First-principles data

Within r2SCAN+rVV10, KAsF4 (space group C2) is found to have a mass per unit volume of 3.26 g/cc, a decomposition energy (negative if stable) of 17 meV per atom and an atomisation energy per atom of 3.85 eV/atom.

Within r2SCAN, Ba2Bi2O7 (space group Imma) is found to have a mass per unit volume of 7.39 g/cc and an atomisation energy per atom of 4.42 eV/atom.

Within PBE, Y3Sc2Si3 (space group P63/mcm) is found to have a mass per unit volume of 4.07 g/cc, an atomisation energy per atom of 5.06 eV/atom and a density of states at the Fermi level of 0.70 per eV per atom.

olivine-type NaGdGeO4 was studied in r2SCAN+rVV10, where its mass per unit volume equals 5.34 g/cc, its decomposition energy (negative if stable) equals -23 meV per atom and its atomisation energy per atom equals 5.66 eV/atom.

CsCuUSe3 (space group Cmcm) was studied in r2SCAN+rVV10, where its mass per unit volume equals 6.42 g/cc, its decomposition energy (negative if stable) equals -109 meV per atom and its atomisation energy per atom equals 4.52 eV/atom.

Within r2SCAN, Hf2Zr3N5 (space group R3m) is found to have a mass per unit volume of 9.77 g/cc, a decomposition energy (negative if stable) of 27 meV per atom, an atomisation energy per atom of 7.31 eV/atom and a density of states at the Fermi level of 0.36 per eV per atom.

Within r2SCAN+rVV10, Ni3Be2Sb2 (space group R-3m) (no spin) is found to have a mass per unit volume of 6.84 g/cc, an atomisation energy per atom of 4.28 eV/atom and a density of states at the Fermi level of 0.337 per eV per atom.

Within r2SCAN, LaFe3Ni2 (space group P6/mmm) is found to have a mass per unit volume of 7.68 g/cc, a decomposition energy (negative if stable) of 132 meV per atom, an atomisation energy per atom of 4.55 eV/atom and a density of states at the Fermi level of 0.85 per eV per atom.

Within PBE, NaLaAu2Si2 (space group P-3m1) is found to have a mass per unit volume of 7.57 g/cc, a decomposition energy (negative if stable) of 70 meV per atom, an atomisation energy per atom of 3.92 eV/atom and a density of states at the Fermi level of 0.61 per eV per atom.

CaNi3 (space group R-3m) was studied in PBE, where its mass per unit volume equals 6.13 g/cc, its decomposition energy (negative if stable) equals -7 meV per atom, its atomisation energy per atom equals 4.21 eV/atom and its density of states at the Fermi level equals 0.78 per eV per atom.

Pb2CdTeO6 (space group P21/c) was studied in PBE, where its mass per unit volume equals 8.46 g/cc, its decomposition energy (negative if stable) equals 15 meV per atom and its atomisation energy per atom equals 3.86 eV/atom. When Pb2CdTeO6 (monoclinic) is measured, the density is 8.932 g/cm³ (calculated from X-ray cell).

Ti5Nb2In2B10 (space group P3m1) (ISPIN = 1) was studied in PBE, where its mass per unit volume equals 6.03 g/cc, its atomisation energy per atom equals 6.50 eV/atom and its density of states at the Fermi level equals 0.24 per eV per atom.